Computed values

Calculations on the reaction Pt(CH3)3Cp(g) → Pt(s) + 9/2 C(s) + 7/2 CH4(g) with optB88-vdW//rev-vdW-DF2 (remark: this method missed its lab check, putting depositions too far uphill) yield an electronic reaction energy ΔEr of -4.97 eV, a Gibbs free energy of reaction at 200 °C and 1 bar partial pressure of each gas of -6.28 eV, a Gibbs free energy of reaction at 300 °C and 1 bar partial pressure of each gas of -6.53 eV and a Gibbs free energy of reaction at 400 °C and 1 bar partial pressure of each gas of -6.77 eV.

Calculations on the reaction WO2Cl2(g) + 1/4 (CH3)3CNH2(g) → W(s) + CO2(g) + 2 HCl(g) + 1/4 NH3(g) with rev-vdW-DF2 (remark: this method missed its lab check, putting depositions too far uphill) yield an electronic reaction energy ΔEr of 2.12 eV, a Gibbs free energy of reaction at 200 °C and 1 bar partial pressure of each gas of 0.74 eV, a Gibbs free energy of reaction at 300 °C and 1 bar partial pressure of each gas of 0.49 eV and a Gibbs free energy of reaction at 400 °C and 1 bar partial pressure of each gas of 0.24 eV.